Computed values

| crystal | symmetry | case | method | result |
|---|---|---|---|---|
| TiSi | Cmmm | (100) surface, 5.4 Å film | PBEsol | average nearest-neighbor distance 2.637 Å; geometric slab thickness excluding atomic radii 3.685 Å; shortest interatomic distance 2.631 Å |
| VCoSi | Pnma | (100) surface, 11.8 Å film | PBEsol | average nearest-neighbor distance 2.308 Å; geometric slab thickness excluding atomic radii 11.56 Å; shortest interatomic distance 2.212 Å |
| WC-type NNb | - | (11-20) surface, 14.8-Å-thick slab | PBE | average nearest-neighbor distance 2.189 Å; geometric slab thickness excluding atomic radii 13.14 Å; shortest interatomic distance 2.058 Å |
| Al<sub>2</sub>LiNaS<sub>4</sub> | P3m1 | (11-20) surface, 3.8-Å-thick slab | PBE | average nearest-neighbor distance 2.406 Å; geometric slab thickness excluding atomic radii 1.976 Å; shortest interatomic distance 2.320 Å |
| MnTe2 | - | (001) film, about 8 Å thick, with Sn for the outermost Mn | PBE | average nearest-neighbor distance 2.785 Å; thickness d from the bottommost to the topmost atom 7.290 Å; nearest-neighbor distance between a substituted site and the rest of the film 2.877 Å |
| NiSi | - | (010)-oriented film, ≈10 Å thick, Ni → Co substitution at the outermost Ni sites | PBEsol | average nearest-neighbor distance 2.293 Å; thickness d from the bottommost to the topmost atom 7.999 Å; nearest-neighbor distance between a substituted site and the rest of the film 2.227 Å |
| Tl | Im-3m | (111) surface, 5.7 Å film | PBE | average nearest-neighbor distance 3.352 Å; geometric slab thickness excluding atomic radii 4.060 Å; shortest interatomic distance 3.307 Å |
| FeSi-type MnSi | - | (001) surface, 6.8-Å-thick slab | PBE | average nearest-neighbor distance 2.349 Å; geometric slab thickness excluding atomic radii 5.345 Å; shortest interatomic distance 2.328 Å |
| rock-salt SeSn | Fm-3m | (110) surface, 6.4-Å-thick slab | PBEsol | average nearest-neighbor distance 2.890 Å; geometric slab thickness excluding atomic radii 4.064 Å; shortest interatomic distance 2.856 Å |
| Hg<sub>2</sub>SSe | P3m1 | (11-20) surface, 6.4-Å-thick slab | PBEsol | average nearest-neighbor distance 2.509 Å; geometric slab thickness excluding atomic radii 4.645 Å; shortest interatomic distance 2.436 Å |
| AgCuGeSe3 | Cm | (010) surface, 8.2 Å film | PBE | average nearest-neighbor distance 2.407 Å; geometric slab thickness excluding atomic radii 7.102 Å; shortest interatomic distance 2.332 Å |
| S<sub>4</sub>SnZr | P2/m | freestanding sheet, 1-layer | PBE+D3(BJ) | average nearest-neighbor distance 2.561 Å; thickness d from the bottommost to the topmost atom 2.950 Å; unit-cell parameter a 3.648 Å; b-axis lattice constant 6.401 Å |
| AlGaO<sub>3</sub> | R3c | (11-20) surface, 9.8-Å-thick slab | PBEsol | average nearest-neighbor distance 1.855 Å; geometric slab thickness excluding atomic radii 9.318 Å; shortest interatomic distance 1.759 Å |
| ScTaO4 | I41md | (110) surface, 9.5 Å film | PBEsol | average nearest-neighbor distance 1.922 Å; geometric slab thickness excluding atomic radii 9.131 Å; shortest interatomic distance 1.840 Å |
| α′-Ag<sub>3</sub>In | Pm-3m | (111) surface, 9.6-Å-thick slab | PBEsol | average nearest-neighbor distance 2.902 Å; geometric slab thickness excluding atomic radii 7.626 Å; shortest interatomic distance 2.894 Å |
| 3R-MoS2 | R3m | sheet, 2 layers | PBE+D3(BJ) | average nearest-neighbor distance 2.400 Å; thickness d from the bottommost to the topmost atom 9.151 Å; mean interlayer distance 6.018 Å |